[PBEsol] PdCuZnAl intermetallic, (110) slab, ~11 Å thick, outermost Al replaced by Ga: mean nearest-neighbour distance = 2.537 Å, geometric thickness (center to center of the outermost atoms) = 8.666 Å, first-neighbor distance from a substitutional site to the film's host atoms = 2.550 Å
[PET-MAD-S 1.6 (machine-learned potential)] hexagonal Pd3Au3Ga2 intermetallic (space group P-62m): second-order elastic constant C44 = 49.56 GPa, Poisson's ratio νH in the Hill approximation = 0.386, longitudinal wave velocity of the polycrystalline aggregate = 3.567 km/s, S-wave velocity of the polycrystalline material = 1.540 km/s, elastic-constant Debye temperature TD = 206.3 K
[HSE06] ZrVAg (space group P4/nmm), W substituting for V, 1 in 8: DOS near EF (about ±0.4 eV) = 0.642 states/eV per atom
[PBEsol] MgGa2 (space group I4/mmm), (110) surface, 6.4 Å film (remark: doubtful): workfunction = 3.95 eV
[r2SCAN-L] A15 W3Si (space group Pm-3n): DOS near EF (about ±0.4 eV) = 0.444 states/eV per atom
[r2SCAN+SOC] tetragonal SnTe3 (tin telluride) (space group P4/nmm), (1 0 0) surface plane, thickness t = 4.4 Å (remark: doubtful: it includes the strain energy of another functional's geometry): γ_surf = 0.23 J/m^2
[PBEsol] rhombohedral HPoRb3 (space group R-3m), neutral Rb self-interstitial, pure-element reservoirs, 35-atom supercell: defect formation energy = 1.97 eV
[PBEsol] hexagonal Sc3Zn4Si2 (scandium zinc silicide) (space group P-62m), (10-10) surface plane, thickness t = 11.1 Å: DOS near EF (about ±0.2 eV) = 0.412 states/eV per atom
[r²SCAN] cubic NiSb2 (nickel antimonide) (space group Pa-3), (0 0 1) surface plane, thickness t = 9.3 Å: DOS near EF (about ±0.2 eV) = 0.369 states/eV per atom
[vdW-DF3-opt1] Au3AgSn3 (space group R-3), (10-11) surface, 12.9 Å film: workfunction = 4.44 eV
[PBEsol] tetragonal Mg5Pd4Sn intermetallic (space group P4/mmm): bulk modulus B = 81 GPa
[PET-OMat-S (machine-learned potential)] Ba3SrMg8 (space group P3m1), neutral Sr-on-Ba antisite (next to 1 Ba, 12 Mg and 3 Sr), 36-atom cell, from the pure elements: defect formation energy = -0.02 eV
[rev-vdW-DF2] hexagonal YAg6Al4 intermetallic (space group P-6m2), Au-on-Ag substitution (11-fold site), 1 out of 18: DOS near EF (about ±0.4 eV) = 0.339 states/eV per atom
[SG4] monoclinic Nb2W2Mo3 intermetallic (space group C2/m), (0 0 1) surface plane, thickness t = 14.1 Å: calculated electronic band gap = 0.00 eV
[r²SCAN] YMn2GeSi, (100) film, about 8 Å thick, with Re for the outermost Mn: workfunction = 4.44 eV
[HISS+SOC] rhombohedral ScInSe2 (scandium indium selenide) (space group R3m), (11-20) surface plane, thickness t = 3.8 Å (remark: doubtful: it includes the strain energy of another functional's geometry): γ_surf = 0.37 J/m^2
[HSE06] TiGe (space group Cmcm), (001) surface, 9.2 Å film (remark: doubtful: it includes the strain energy of another functional's geometry): γ_surf = 1.50 J/m^2
[PBEsol] Rb2Cd5As4 (space group Cmcm), neutral Cd vacancy (site 2 of 3), 44-atom cell: calculated gap between the highest occupied and lowest unoccupied levels = 0.000 eV
[PBEsol] orthorhombic Ca2Rh4GaSn3 intermetallic (space group C222), Bi-on-Sn substitution (4-fold site), 1 out of 9: DOS near EF (about ±0.4 eV) = 0.498 states/eV per atom
[LDA] Ta4Mo5 (space group I4/mmm), Zr substituting for Ta, 1 in 12: DOS near EF (about ±0.4 eV) = 0.701 states/eV per atom
[HSE12] tetragonal As3Ca2La4N2 (space group I4/mmm), neutral vacancy on the As sublattice (8-fold site), calculated in a cell of 33 atoms: DOS near EF (about ±0.4 eV) = 0.205 states/eV per atom
[PET-OMAD-S (machine-learned potential)] triclinic SrNi10Au2B6 (strontium nickel gold boride) (space group P1), long dopant–dopant distance: defect–defect interaction energy (negative if attractive) = 0.084 eV
[rev-vdW-DF2] orthorhombic NbPtGe (niobium platinum germanide) (space group Pnma) (remark: doubtful: it includes the strain energy of another functional's geometry): heat of formation = -0.53 eV per atom
[SOGGA] tetragonal PrCrO4 (praseodymium chromium oxide) (space group I41/amd), (1 1 0) surface plane, thickness t = 7.7 Å: magnetization M = 0.50 μB/atom
[PBEsol] triclinic ordered Ba0.5Ca1.5WO3F4 (space group P1) (remark: doubtful): average electron effective mass = 2.90 m_0
[HSE06] tetragonal B2CaCo2N (space group I4/mmm) (remark: doubtful: the cell isn't fully relaxed): DOS near EF (about ±0.4 eV) = 0.249 states/eV per atom, degree of spin polarisation around EF = -28.95 %, largest atomic spin magnetic moment = 1.924 μ_B
[HSE06] trigonal ordered Mg0.25Cd0.75Se0.5Te0.5 (space group P3m1), S-on-Se substitution (site 1 of 4), 1 out of 12: calculated largest energy gap near the Fermi level = 1.138 eV, calculated gap between the highest occupied and lowest unoccupied levels = 1.138 eV
[rVV10] triclinic Hf4SSe9Ta (space group P1), neutral vacancy on the Se sublattice (site 9 of 9), calculated in a cell of 30 atoms: DOS near EF (about ±0.4 eV) = 0.293 states/eV per atom
[optB88-vdW] trigonal La3RhPt2Sn3 intermetallic (space group P31m), neutral vacancy on the Sn sublattice, pure-element reservoirs, 27-atom supercell (remark: doubtful: it includes the strain energy of another functional's geometry): defect formation energy = 1.93 eV
[PBEsol] tetragonal ordered In0.5Ga0.5As (space group P4/mmm): volume per atom = 20.8 Å3/atom
[r2SCAN+D3(BJ)-ATM] monoclinic Cu5Ge (copper germanide) (space group C2/m), neutral Ge antisite on the Cu site (site 2 of 3), Cu-rich environment, 36 atoms per supercell (remark: doubtful: it includes the strain energy of another functional's geometry): defect formation energy = 0.69 eV
[HSE06] orthorhombic VNbO4 (vanadium niobium oxide) (space group Pbcn), (0 1 0) surface plane, thickness t = 5.7 Å: magnetization M = 0.33 μB/atom